r2SCAN meta-GGA run on Hg4S3Se (P3m1) (remark: doubtful) finished: shear modulus (VRH average) = 13.61 GPa, modulus of elasticity (Hill average) = 37.76 GPa, C11 = 74.67 GPa, C12 = 50.91 GPa, C13 = 41.06 GPa, C33 = 86.91 GPa
MACE-MPA-0 (machine-learned potential) run on AuAsS (Pnma) (remark: doubtful: it relaxed to a cell whose proportions differ from the given one's by over 8%) finished: shear modulus (VRH average) = 10.34 GPa, modulus of elasticity (Hill average) = 28.46 GPa, Poisson's ratio (Hill) = 0.377, aggregate compressional wave velocity VP = 2.749 km/s, aggregate shear-wave velocity VS = 1.221 km/s, Debye temperature from elastic wave velocities = 141.7 K
DFT (PBEsol) run on Sr2TiMnO6 (Fm-3m) (remark: not the ground state) finished: shear modulus (VRH average) = 118.7 GPa, modulus of elasticity (Hill average) = 294.4 GPa, C11 = 347.4 GPa, C12 = 110.0 GPa, C44 = 118.6 GPa, maximum local spin moment = 2.578 Bohr magnetons
DFT (PBE) run on ordered In1.5Ga0.5AsBi (P-4m2), with the lattice vectors of In3GaAs2Sb2 (remark: doubtful) finished: shear modulus (VRH average) = 15.79 GPa, modulus of elasticity (Hill average) = 42.85 GPa, C11 = 67.27 GPa, C12 = 42.49 GPa, C13 = 41.12 GPa, C33 = 66.06 GPa
SevenNet-0+D3(BJ) (machine-learned potential) run on ordered Hf0.25Zr0.75S2 (I-42m) finished: shear modulus (VRH average) = 15.42 GPa, modulus of elasticity (Hill average) = 43.63 GPa, C11 = 191.1 GPa, C12 = 87.60 GPa, C13 = 56.03 GPa, C33 = 80.44 GPa
PET-MAD-S 1.6 (machine-learned potential) run on InPd2 (P63/mmc) finished: shear modulus (VRH average) = 31.43 GPa, modulus of elasticity (Hill average) = 87.26 GPa, C11 = 191.8 GPa, C12 = 133.9 GPa, C13 = 71.29 GPa, C33 = 235.0 GPa
MACE-MPA-0 (machine-learned potential) run on ordered InGa0.5Al0.5Se3 (Cm) finished: shear modulus (VRH average) = 17.16 GPa, modulus of elasticity (Hill average) = 45.77 GPa, Poisson's ratio (Hill) = 0.334, aggregate compressional wave velocity VP = 3.626 km/s, aggregate shear-wave velocity VS = 1.812 km/s, Debye temperature from elastic wave velocities = 205.8 K
PET-MAD-S 1.6 (machine-learned potential) run on BiGa (F-43m), with the lattice vectors of GaSb finished: shear modulus (VRH average) = 24.42 GPa, modulus of elasticity (Hill average) = 65.23 GPa, C11 = 85.89 GPa, C12 = 56.13 GPa, C44 = 34.05 GPa, Poisson's ratio (Hill) = 0.335
PET-OMat-S (machine-learned potential) run on ordered Cd0.5Mg0.5F2 (Cmmm) finished: shear modulus (VRH average) = 30.17 GPa, modulus of elasticity (Hill average) = 80.83 GPa, Poisson's ratio (Hill) = 0.340, aggregate compressional wave velocity VP = 5.382 km/s, aggregate shear-wave velocity VS = 2.651 km/s, Debye temperature from elastic wave velocities = 370.2 K
PET-OMat-S (machine-learned potential) run on MoTiN2 (P3m1) finished: shear modulus (VRH average) = 18.51 GPa, modulus of elasticity (Hill average) = 53.98 GPa, C11 = 245.6 GPa, C12 = 160.9 GPa, C13 = 199.7 GPa, C33 = 416.0 GPa
SevenNet-l3i5 (machine-learned potential) run on Ge (Ia-3) finished: shear modulus (VRH average) = 13.49 GPa, modulus of elasticity (Hill average) = 37.15 GPa, total energy with respect to the diamond structure = 107.2 meV atom⁻¹ [measured: Ge (Fd-3m): shear modulus = 54.8 GPa, Young's modulus = 128 GPa]
GFN1-xTB (tight binding) run on AlGa6P2As5 (Cm) finished: shear modulus (VRH average) = 29.97 GPa, modulus of elasticity (Hill average) = 76.62 GPa, Poisson's ratio (Hill) = 0.279, Vickers hardness predicted by an empirical model = 4.525 GPa, aggregate compressional wave velocity VP = 4.656 km/s, aggregate shear-wave velocity VS = 2.580 km/s
PET-MAD-S 1.6 (machine-learned potential) run on Cd2CaSb2 (P-3m1) finished: shear modulus (VRH average) = 21.27 GPa, modulus of elasticity (Hill average) = 54.62 GPa, C11 = 79.31 GPa, C12 = 29.56 GPa, C13 = 23.39 GPa, C33 = 69.35 GPa
SevenNet-0 (machine-learned potential) run on WC-type TaC finished: shear modulus (VRH average) = 108.4 GPa, modulus of elasticity (Hill average) = 287.9 GPa, relative energy E_rel (reference: P-62m structure) = -30.78 meV atom⁻¹ [measured: TaC (B1, Fm-3m): shear modulus = 220 GPa (300 K); TaC (Fm-3m): Young's modulus = 560 GPa]
DFT (PBE) run on AlIn2P3 (P3m1) finished: shear modulus (VRH average) = 35.37 GPa, modulus of elasticity (Hill average) = 90.09 GPa, C11 = 119.7 GPa, C12 = 42.64 GPa, C13 = 35.26 GPa
PET-OMAD-S (machine-learned potential) run on Hg2SSe (R3m) finished: shear modulus (VRH average) = 13.99 GPa, modulus of elasticity (Hill average) = 38.58 GPa, C11 = 77.60 GPa, C12 = 42.80 GPa, C13 = 38.29 GPa, C33 = 85.40 GPa
DFT (PBEsol) run on GaIn5N6 (P31m) finished: shear modulus (VRH average) = 59.90 GPa, modulus of elasticity (Hill average) = 157.6 GPa, C11 = 229.3 GPa, C12 = 109.9 GPa, C13 = 90.83 GPa, C33 = 242.2 GPa
PET-MAD-S 1.6 (machine-learned potential) run on Al11Ga (Amm2) finished: shear modulus (VRH average) = 27.14 GPa, modulus of elasticity (Hill average) = 73.36 GPa
PET-OMAD-S (machine-learned potential) run on SrSi2 (P6/mmm) finished: shear modulus (VRH average) = 15.93 GPa, modulus of elasticity (Hill average) = 43.31 GPa, C11 = 78.42 GPa, C12 = 72.72 GPa, C13 = 19.64 GPa, C33 = 89.23 GPa
SevenNet-0 (machine-learned potential) run on LuSH (P4/nmm) finished: shear modulus (VRH average) = 41.33 GPa, modulus of elasticity (Hill average) = 107.5 GPa, C11 = 173.4 GPa, C12 = 71.72 GPa, C13 = 60.64 GPa, C33 = 103.8 GPa
DFT (PBEsol) run on ordered Ga0.5Al0.5As0.25Sb0.75 (P-4m2) finished: shear modulus (VRH average) = 31.50 GPa, modulus of elasticity (Hill average) = 79.54 GPa, C11 = 103.2 GPa, C12 = 22.45 GPa, C13 = 41.23 GPa
SevenNet-l3i5 (machine-learned potential) run on ZnCdMgTe3 (P3m1) finished: shear modulus (VRH average) = 13.88 GPa, modulus of elasticity (Hill average) = 36.93 GPa, C11 = 58.12 GPa, C12 = 26.78 GPa, C13 = 22.94 GPa, C33 = 64.86 GPa
DFT (PBEsol) run on In3GaAs4 (Amm2) (remark: doubtful) finished: shear modulus (VRH average) = 27.46 GPa, modulus of elasticity (Hill average) = 71.14 GPa, Poisson's ratio (Hill) = 0.295, Vickers hardness predicted by an empirical model = 4.146 GPa, aggregate compressional wave velocity VP = 4.135 km/s, aggregate shear-wave velocity VS = 2.228 km/s
DFT (PBE) run on Ca2SiN2Cl2 (C2/m), pressurized to 2 GPa finished: shear modulus (VRH average) = 19.10 GPa, modulus of elasticity (Hill average) = 51.11 GPa